We ran DFT-r2SCAN on Sc substituting for Ti (site 2 of 2) in Ti2Ir2Co2ZnGa in P-4m2 (1 in 8) and found that its average DOS within approximately ±0.4 eV of the Fermi level is 0.358 states/eV per atom, its spin polarization near EF is 40.64 %, its total spin moment per cell is 3.821 μB and its maximum atom-resolved spin moment is 1.061 μB.
We ran BEEF-vdW on S substituting for Se in Cu2PSe4 in I-42m (1 in 20) (remark: doubtful: it includes the strain energy of another functional's geometry) and found that its substitution energy E_sub is -0.3 eV.
We ran DFT-HSE06 on a trigonal Pb6STe5(10-10) slab in P-3m1, no. 164 (11.7 Å slab) and found that its computed minimum direct band gap is 0.882 eV.
We ran DFT-r2SCAN on neutral V_Mg in rhombohedral MgCd3STe3 in R3m, no. 160 (32-site supercell) and found that its mean outward relaxation of the nearest neighbours around the defect is -0.186 Å and its largest displacement of a host atom is 0.286 Å.
We ran DFT-HSE06 on Rb2KNbO4 in I-42m and found that its computed widest band gap in the vicinity of the Fermi level is 4.695 eV and its computed highest occupied to lowest unoccupied eigenvalue gap is 4.695 eV.
When an ultrathin sheet of triclinic CoSb2O3Br2 in P-1, no. 2 (2 ML) is calculated with PBEsol+DMFT (remark: not the ground state), the computed VBM–CBM gap is 3.2 eV.
We ran DFT-r2SCAN on Ge_O (next to 1 Mg and 2 Mo) in wolframite-type magnesium molybdate (1 in every 16 substituted) and found that its total spin moment per cell is 0.000 μB.
When a neutral Pd vacancy (next to 4 Mg and 8 Pd) in MgNbPd6 in P4/mmm (32-atom cell) is calculated with DFT-r2SCAN, the average DOS within approximately ±0.4 eV of the Fermi level is 0.427 states/eV per atom.
When a hexagonal PtAg5(10-10) slab in P-62m, no. 189 (8.5 Å slab) is calculated with DFT-HSE06, the average DOS within approximately ±0.2 eV of the Fermi level is 0.235 states/eV per atom.
We ran vdW-DF2 on monoclinic Ti6Zn5CoN2 in Cm, no. 8 (close dopant pair) (remark: doubtful: it includes the strain energy of another functional's geometry) and found that its energy change ΔE on forming the pair from isolated defects is -0.272 eV.
We ran DFT-PBEsol on a Cu3Au-type Pt3In(311) slab (7.2 Å slab) and found that its work function Φ is 5.0 eV.
When a tetragonal BeCN2(110) slab in I-42d, no. 122 (8.1 Å slab) is calculated with r²SCAN+D4, the E_vac − E_CBM is 1.8 eV.
We ran DFT-r2SCAN on neutral V_Au (next to 1 Au and 2 Ga) in orthorhombic Sr2Au3Ga in Pmm2, no. 25 (24-site supercell) and found that its average DOS within approximately ±0.4 eV of the Fermi level is 0.494 states/eV per atom.
We ran HISS on an orthorhombic Mg2Zn3Ga4(110) slab in Fmmm, no. 69 (4.4 Å slab) (remark: doubtful: the cells may differ in a second way, such as a distortion that only some of them made, so their differences needn't come from the stated change) and found that its average DOS within approximately ±0.2 eV of the Fermi level is 0.218 states/eV per atom.
When Co2Ni7PtPd2 in I4mm is calculated with EAM (force field), the θD from elastic constants is 346.4 K.
We ran DFT-HSE06 on the (100) surface of TiNiCu2 in P4/nmm (9.2 Å film) (remark: doubtful: it includes the strain energy of another functional's geometry) and found that its E_surf is 2.2 J/m2.